First-principles data

optB88-vdW//r²SCAN+rVV10 predicts that the reaction butanal → butanal* (bound by its C and its O) on Cu2O(100) with 5.6 bridging OH per nm² (a model of copper's native oxide) (1.43 nm² cell) (remark: r2SCAN+rVV10 missed its lab check on barriers) has an ETS − EIS, with the adsorbed state as initial state (IS) of 0.88 eV and a transition-state energy referenced to the reactants at infinite separation of 0.12 eV.
transition-state theory on HSE06-D3(BJ)//r²SCAN+rVV10 predicts that the reaction In(CH3)2* → InCH3* + CH3* (decomposition of an adsorbed fragment; the group's CH3 moves to a surface Ge atom that is three or more bonds from its site, and its In atom bonds to a surface Ge atom that is two bonds from its site) at the two atoms of one dimer (Ge-In(CH3)2 and Ge-CH3) on otherwise clean Si(001)-2×1, with its top layer of Ge (2.36 nm² cell) (remark: r2SCAN+rVV10 missed its lab check on barriers; a state with two lone dangling bonds may have a lower, spin-polarized form) has a base-10 logarithm of the barrier-crossing rate constant in s⁻¹ at 400 °C of 11.3, a base-10 logarithm of the barrier-crossing rate constant in s⁻¹ at 600 °C of 11.6, a base-10 logarithm of the barrier-crossing rate constant in s⁻¹ at 800 °C of 11.8 and a base-10 logarithm of the barrier-crossing rate constant in s⁻¹ at 1000 °C of 11.9.
LDA predicts that a rutile TiO2 supercell (8 formula units) with 1 Ga and 1 Ta substituting for Ti atoms (lowest arrangement found, stress-free, space group Cm, the ideal rutile cell's axes a ≤ b) (remark: the same calculation in PBEsol on the r2SCAN+rVV10 structure missed its lab check) has an electronic contribution to the permittivity along a of 6.68, a b-axis optical permittivity of 6.68 and a c-axis electronic dielectric constant of 7.72.
PBEsol + transition-state theory with r²SCAN vibrations predicts that Y–vacancy pair on the Si sublattice in YSi (yttrium monosilicide) (Cmcm) (remark: the same calculation in r2SCAN missed its lab check on diffusion in compounds) has a lg D of the migrating defect in the [001] direction (c axis), D in cm² s⁻¹, 300 °C of -21.8.
r²SCAN-D4/SMD//B3LYP-D4 with no outer waters gives the aqueous conversion of [TiO(C2O4)(OH)2]²⁻ (distorted square pyramidal, singlet, ligand bound by 2 carboxyl O) to [TiO(C2O4)(OH)2(H2O)]²⁻ (octahedral, singlet, ligand bound by 2 carboxyl O) (balanced by liquid water; ligand, in any protonation state: oxalate) (remark: not checked against measurements) a standard ΔG at 25 °C of 19.2 kJ/mol.
LAK + Landauer transport predicts that the fcc Rh(111) / D022 Al3Nb(112) junction (listed from the bottom up, matched at 13:3 surface cells, strained by up to 2.4%, each crystal's close-packed rows turned from the last one's by 21°) (remark: the same calculation in r2SCAN missed its lab check on sharp joins of pure metals; an idealized interface; sensitive to the cell, as the crystal has few channels) has a resistance-area product of 10.1 fΩ m², a mean electron reflection probability for incidence from the lower Rh of 97.1 %, a mean R for electrons entering the interface from the upper Al3Nb of 30.2 % and an area-normalised Landauer conductance, G/A of 0.06334 ×10¹⁵ S/m².
harmonic transition-state theory on r²SCAN+rVV10//rev-vdW-DF2 predicts that the reaction Co(CH2CHCH2)(CO)2* → Co(CH2CHCH2)(CO)* + CO* on Co/Si-terminated CoSi(100) (remark: the same calculation in rev-vdW-DF2 missed its lab check on barriers; the barrier may be too low, as DFT didn't follow the whole path; the slab's lower magnetic state isn't used) has a log10 of the forward rate constant in s⁻¹ at 200 °C of 10.5, a log10 of the forward rate constant in s⁻¹ at 300 °C of 10.9, a log10 of the forward rate constant in s⁻¹ at 400 °C of 11.2 and a log10 kb (s⁻¹ per site, unit coverages) at 300 °C of 4.7.
B2GP-PLYP-D3(BJ)//ωB97X-D3(BJ) predicts that electron-attachment-induced PH3 loss from gas-phase Rh(CO)(PH3) giving Rh(CO)⁻ (remark: not checked against measurements) has a thermodynamic energy threshold E_thr at 0 K of -0.05 eV.
r²SCAN+rVV10 predicts that a Ga2S3 monolayer in the α-In2Se3 structural family (at -4% biaxial strain, uniform polarization reversal at fixed lattice, starting with the fourfold metal below and sixfold above, s is the path length over all atoms) (remark: not checked against measurements) has a height of the middle anion above the metals' mean at s = 0.29 Å of 0.30 Å, a height of the middle anion above the metals' mean at s = 0.59 Å of 0.28 Å, a height of the middle anion above the metals' mean at s = 0.9 Å of 0.24 Å, a height of the middle anion above the metals' mean at s = 1.22 Å of 0.19 Å, a height of the middle anion above the metals' mean at s = 1.55 Å of 0.13 Å and a height of the middle anion above the metals' mean at s = 1.85 Å of 0.06 Å.
ωB97M-V/C-PCM//B3LYP-D4 gives the cleavage of the Zn–O bond of the Zn(OH)(H2O)2–OIn(OH)2(H2O) cluster by HF in aqueous solution (model of In, Ga, Zn or Sn oxide, e.g. IGZO or ITO) (3 further explicit waters, etchant at 1 mol/L, a path on which the metal first binds the new group) (remark: this method missed its lab check; the change with temperature is unreliable; the metal has fewer neighbors than in many solids, so may react far more easily than its film; the metal may hold too few waters; ωB97M-V's barriers on metals are below measured ones; forms with a further bridge, which can be much lower, were left out) a log10 of the Eyring rate constant per bond (s⁻¹) at 80 °C and 1 M etchant of 6.5.
optB88-vdW//rev-vdW-DF2 predicts that the reaction Mo(NH2)I* + H* → Mo(NH2)* + HI* on Mo/N-terminated β-Mo2N(001) (remark: this method puts whole depositions too far uphill; the program warned about an electronic state) has a ΔE_rxn (species adsorbed separately) of 2.53 eV.
r²SCAN+rVV10 gives the reaction O-SiH(NMe2)2* → O-SiH(NMeCH2)* + HNMe2 (hydrogen transfer between ligands; following O-H* + SiH(NMe2)3 → O-SiH(NMe2)2* + HNMe2; the grafted Si is bonded to one O of the surface) on amorphous SiO2 with 4.1 OH per nm² (1.45 nm² cell) (remark: not checked against measurements; one patch of a glass that a learned potential made; other bonds change too) an activation energy of the reverse reaction starting from the adsorbed products of 1.10 eV and an overall activation energy, largest rise from any state to a later one, with desorption included of 2.90 eV.